Formula, Space group, Functional, Remark, Alloy formation enthalpy from the F-43m parent compounds TaFeNiAl and TaFeNiGa [meV atom⁻¹]
Ta3Fe3Ni3Al2Ga, "Imm2, orthorhombic", optB86b-vdW, doubtful: it includes the strain energy of another functional's geometry, -0.429